{"compound": "Sc9In3O2", "space_group": "P-3m1", "method": "PBEsol", "average DOS within approximately ±0.4 eV of the Fermi level [states/eV per atom]": 0.880}
{"compound": "monoclinic PdCuBr6", "space_group": "C2/m", "system": "sheet, 2-layer slab", "method": "rVV10", "total magnetic moment per atom [μB per atom]": 0.1}